When the band of the antisymmetric Si-C stretch of CH3 bonded to Si (mixed with the rock of CH3 bonded to Si; one mode per cell) at the reacting site after the step O-H* + SiMe3(NMe2) → O-SiMe3* + HNMe2 on α-cristobalite SiO2(101) surface with 4.9 single silanol groups per nm² (supercell cross-section 1.6 nm²) is calculated with r2SCAN+rVV10 (remark: such values missed their lab check in r2SCAN+rVV10; the product may have lower forms; less sure, as it couples to atoms that were held), the harm. freq. is 694 cm^-1. We ran rev-vdW-DF2 on the band of the bend of SiH bonded to three Si (the lower in wavenumber of 2 such; 7 modes per cell) at the reacting site after the step Si-H* + Ir(acac)3 → Si-Ir(acac)2* + Hacac on H-terminated Si(100)-(2×1) (one H per dimer atom) (supercell cross-section 1.2 nm²) (remark: the product may have lower forms) and found that its intensity-weighted centroid of the harmonic frequencies is 575 cm^-1. We ran r2SCAN+rVV10 on the band of the umbrella of CH3 bonded to three Ru (one mode per cell) at the reacting site after the step OMe* → O* + CH3* (earlier: OMe is adsorbed alone) on pristine Ru(0001) slab (supercell cross-section 1.0 nm²) (remark: such values missed their lab check in r2SCAN+rVV10; the product may have lower forms) and found that its harm. freq. is 1190 cm^-1 and its harmonic wavenumber ν̃ of the deuterated analogue (D instead of H) is 893 cm^-1. When a complex of a native oxygen interstitial and hydrogen in an interstitial position (O_i–H_i) in o-HfO2 (Pca21) (charge -3, C1 symmetry, local vibrational mode: the highest of 4) is calculated with HSE06 at r2SCAN's lattice, the harmonic wavenumber for a supercell of 96 lattice sites with single-k-point sampling is 1676 cm^-1. We ran rev-vdW-DF2 on the band of the N-H stretch of weakly hydrogen-bonded NH bonded to two Si (one mode per cell) at the reacting site after the step N-H* + MoCl5 → N-MoCl4* + HCl on β-Si3N4(0001) surface terminated with 6.0 NH2 and 6.0 NH per nm² (supercell cross-section 1.5 nm²) (remark: such values missed their lab check in r2SCAN+rVV10; other bonds also changed, which the equation doesn't show; the product may have lower forms) and found that its harm. freq. is 3369 cm^-1. When the band of the antisymmetric N-H stretch of weakly hydrogen-bonded NH2 bonded to Hf (one mode per cell) at the reacting site before the step N-H* + N-Hf(NH2)3* → (N)2Hf(NH2)2* + NH3 (earlier: HfCl4 binds at N-H and loses Cl as HCl, then NH3 replaces the grafted group's Cl with NH2, releasing HCl (three times)) on AlN(10-10) passivated with one NH2 group on every outermost Al and one H atom on every outermost N (supercell cross-section 0.9 nm²) is calculated with rev-vdW-DF2, the harm. freq. is 3436 cm^-1.